Simulation summary

indium(III) arsenide [F4̄3m], mode I cleavage on (111), cleaved between atomic layers 2.65 Å apart, one surface In-terminated and the other As-terminated by DFT-r2SCAN (remark: may depend on the slab's thickness) -> rigid separation energy in the large-separation limit 2.183 J m⁻²
aluminum nitride [P6₃mc], decohesion at a (101̄0) layer of zinc atoms substituting for aluminum, WZ phase, Zn coverage of the plane 1.62 nm⁻² = 1 per 4 primitive surface cells, cell charge q = 0, interlayer distance at the cut 1.79 Å, both surfaces Al–N terminated by DFT-r2SCAN -> rigid separation energy in the large-separation limit 5.561 J m⁻²
copper [Fm3̄m], decohesion at a (100) layer of arsenic atoms substituting for copper, As areal density 3.92 nm⁻², i.e. 1 per 4 in-plane primitive cells, uncharged cell, interlayer spacing 1.79 Å at the cut by DFT-r2SCAN -> unrelaxed separation energy at an opening displacement of 0.25 Å 0.223 J m⁻², unrelaxed separation energy at an opening displacement of 0.45 Å 0.564 J m⁻², unrelaxed separation energy at an opening displacement of 0.54 Å 0.732 J m⁻², unrelaxed separation energy at an opening displacement of 0.65 Å 0.937 J m⁻², unrelaxed separation energy at an opening displacement of 0.9 Å 1.371 J m⁻², unrelaxed separation energy at an opening displacement of 1.4 Å 2.012 J m⁻²
scandium mononitride [Fm3̄m], mode I cleavage on (211), scandium and nitrogen in the top layer of each fracture surface, split between planes spaced 0.92 Å apart by DFT-r2SCAN -> unrelaxed separation energy at an opening displacement of 1.05 Å 4.475 J m⁻², unrelaxed separation energy at an opening displacement of 1.4 Å 6.017 J m⁻², unrelaxed separation energy at an opening displacement of 1.9 Å 7.595 J m⁻², unrelaxed separation energy at an opening displacement of 2.6 Å 8.650 J m⁻², unrelaxed separation energy at an opening displacement of 3.6 Å 9.120 J m⁻², rigid separation energy in the large-separation limit 9.297 J m⁻²
magnesium metal [P6₃/mmc], mode I cleavage on (112̄0), split where the atomic layer spacing is 1.59 Å by DFT-r2SCAN -> unrelaxed separation energy at an opening displacement of 0.15 Å 0.027 J m⁻², unrelaxed separation energy at an opening displacement of 0.3 Å 0.098 J m⁻², unrelaxed separation energy at an opening displacement of 0.45 Å 0.198 J m⁻², unrelaxed separation energy at an opening displacement of 0.6 Å 0.316 J m⁻², unrelaxed separation energy at an opening displacement of 0.8 Å 0.485 J m⁻², unrelaxed separation energy at an opening displacement of 1.05 Å 0.692 J m⁻²